Computed values

1. gas-phase dissociative ionization e⁻ + ZrCpH2 → ZrCpH⁺ + H + 2 e⁻: PBE0-D3(BJ)//ωB97X-D3(BJ) (remark: not checked against measurements) thermochemical threshold Eth(0 K) 8.79 eV
2. gaseous WO2F2: PBE0-D3(BJ) dipole moment 1.71 D, energy of the highest occupied molecular orbital -9.81 eV, computed HOMO–LUMO gap 7.22 eV, zero-point vibrational energy (ZPVE) 29.1 kJ/mol, standard molar entropy S°_m(298 K) 321 J/(mol K), calculated harmonic wavenumber of the strongest IR absorption band 718 cm⁻¹
3. amorphous indium zinc oxide with an atomic In:Zn ratio of 5:1, O atom (bonded to 4 In; 2.67 Å from the defect) at interstitial H (charge -1; as H on metal; nearest metals In at 2.0 Å, In at 2.0 Å, In at 2.7 Å, In at 3.1 Å and In at 3.2 Å): r²SCAN (remark: not checked against measurements; a learned potential made the glass; usually not the lowest form at this charge; includes a lasting rearrangement of the glass; without the cell's charged background, about 0.2 eV higher per unit of positive charge; with the core hole its sign may differ) initial-state O 1s core-level shift (CLS) from the mean O binding energy in the defect-free film -0.28 eV, change in the atom's initial-state O 1s binding energy on introducing the defect -0.09 eV
4. slab model of the monoclinic ZrO2 (010) surface (P21/c, free-standing, 6 cation layers), under +3% biaxial strain, clean surfaces: HSE06 on r2SCAN+rVV10 geometries (remark: not checked against measurements; the k-mesh can miss a band edge) IP (average of both sides) 8.57 eV, E_vac − E_CBM averaged over both faces 3.54 eV, computed band gap (counting any surface states) 5.0 eV
5. isolated Au adatom on a freestanding 2H-phase WS2 monolayer biaxially stretched by 4%: r2SCAN+rVV10 (remark: such values missed their lab check) E(0/+1) - E_VBM 0.09 eV, E_CBM - E(0/+1) 0.93 eV, CTL (+1/0) w.r.t. vacuum -5.60 eV
6. gaseous Se(OH)(OEt), name: ethoxo(hydroxo)selenium: ωB97M-V//ωB97X-D3(BJ) (remark: not checked against measurements; spin-contaminated) vertical detachment energy of the anion 2.76 eV
7. amorphous InGaZnO4 with 6.9 OH per nm², C atom (in C4H10Al; bonded to 2 H, C and Al; C-C 1.53 Å, C-Al 1.97 Å) of reacted AlEt3 (split into C4H10Al (on O) and C2H5 (on Ga)), coverage 0.86 per nm²: r2SCAN on r2SCAN+rVV10 geometries (remark: one small patch, and a learned potential made the glass; the surface is metastable, as it has a lower form; other products may be lower) C Bader charge (ground state) -0.67 e, Q_Bader of C (final state, incl. core-hole charge) -1.32 e, gain in QTAIM electron population of the adsorbate due to the core hole (exaggerates the charge transfer) 0.14
8. product complex (PC) for the ligand exchange ZrCl4(g) + Si2H6(g) → ZrHCl3(g) + SiH3SiH2Cl(g), S = 0: PBE0-D3(BJ)//ωB97X-D3(BJ) (remark: not checked against measurements) H − H(separated reactants) at 298 K 81.8 kJ/mol
9. TiN(100) (clean surface), H2O adsorbed on a full inhibitor layer of 3-hexyne (bound by hexyne → C6H9* + ½ H2; 2.8 per nm²), 1.78 nm² supercell, gas pressure 10 Pa: transition-state theory on optB88-vdW//r2SCAN+rVV10 (remark: r2SCAN+rVV10 missed its lab check on layers' densities and losses) log10(θ) at adsorption-desorption equilibrium for the intact molecule, 250 °C, reactions ignored -2.9
10. C in Fd-3m, B on C's site next to interstitial H, charge 0, C1 but nearly Cs symmetry, atom: the defect's H, with 1 C and 1 B as neighbours: r²SCAN on-site force constant along the stiffest axis (all other atoms fixed) 27.5 eV/Å², on-site force constant along the intermediate principal axis (all other atoms fixed) 15.5 eV/Å², on-site IFC (softest axis, other atoms fixed) 1.71 eV/Å², H − D isotopic difference in harmonic zero-point vibrational energy (ZPVE) 95 meV
11. gaseous CrI, name: chromium monoiodide: CCSD(T)//ωB97X-D3(BJ) (remark: not checked against measurements; a ground state's spin is unsure) adiabatic electron affinity (AEA) 1.37 eV
12. clean Mo(110) surface, reaction MoCl5 → MoCl4* + Cl* at a full inhibitor layer of benzenethiol (bound by PhSH → C6H5* + S* + ½ H2; 2.0 per nm²), less one molecule per cell,, 1.54 nm² supercell, gas pressure 10 Pa: transition-state theory on optB88-vdW//r2SCAN+rVV10 (remark: not checked against measurements; from a constrained structure, not a true saddle; other bonds change too; with estimated vibrations) log10 of the backward rate constant (s⁻¹) at 400 °C 10.5
13. bare Ir(111), C atom (in C3H9Si; bonded to 3 H and Si; one of 3 alike) of the adsorbed product of the step SiHMe3 → SiMe3* + H*, coverage 0.98 per nm²: RPBE ΔSCF on r2SCAN+rVV10 geometries (remark: not checked against measurements; the product may have lower forms) core-level C 1s binding-energy shift (relative to C bonded to 3 H and Si in gaseous SiHMe3, after adding the adsorbate-free surface's work function) -1.60 eV
14. surface reaction TiF4* + Al* → TiF3* + AlF* on the Al-terminated Al3Ti(110) surface: harmonic transition-state theory on r2SCAN+rVV10//rev-vdW-DF2 (remark: the same calculation in rev-vdW-DF2 missed its lab check on barriers; may include the slab's own magnetism; the saddle is only one stage's, and another may be higher; DFT didn't follow the whole path) log10(kf/s⁻¹) at 200 °C, per site at unit coverages 4.3, log10(kf/s⁻¹) at 300 °C, per site at unit coverages 5.8, log10(kf/s⁻¹) at 400 °C, per site at unit coverages 6.9, log10 of the reverse rate constant in s⁻¹ at 300 °C, per site at unit coverages 8.6
15. Al(C2H5)2Cp adsorbed on Al-terminated θ-CuAl2(001): r2SCAN+rVV10//rev-vdW-DF2 (remark: the same calculation in rev-vdW-DF2 missed its lab check on binding energies) harmonic free energy of adsorption at 10 Pa and 200 °C 0.20 eV, harmonic free energy of adsorption at 10 Pa and 300 °C 0.53 eV, harmonic free energy of adsorption at 10 Pa and 400 °C 0.86 eV
16. clean Co(0001) surface, reaction CoCp2 → C10H9Co* + H* (by C-H scission; CoCp2 = bis(cyclopentadienyl)cobalt) at a full inhibitor layer of acetylacetone (enol) (bound by Hacac → C5H7O2* + ½ H2; 2.7 per nm²), less one molecule per cell,, slab cell with a surface area of 1.47 nm²: r2SCAN+rVV10 (remark: its electronic state is in doubt) atoms-in-molecules (AIM) charge of the reacting Co atom at the transition state 0.02 e, atoms-in-molecules (AIM) charge of the reacting C atom at the transition state -0.27 e, atoms-in-molecules (AIM) charge of the reacting H atom at the transition state -0.05 e